First-principles data

BeNa₄P₂ [R3̄m, #166] | r²SCAN+rVV10 | lattice thermal conductivity along the least conductive direction at 300 K (BTE, r2SCAN): 2.24 W/(m·K) | r2SCAN Boltzmann-equation mean phonon linewidth relative to frequency at 300 K: 3.3 % | max-to-min anisotropy ratio of the phonon thermal conductivity at 300 K from r²SCAN BTE calculations: 1.43 | phonon mean free path at 50% cumulative lattice thermal conductivity at 300 K (BTE, r2SCAN): 11.2 nm | isotropic average of the lattice thermal conductivity tensor at 300 K without isotopic disorder (phonon Boltzmann equation, r2SCAN meta-GGA): 2.88 W/(m·K) | maximum directional lattice thermal conductivity at 300 K from the Boltzmann transport equation with r2SCAN: 3.20 W/(m·K)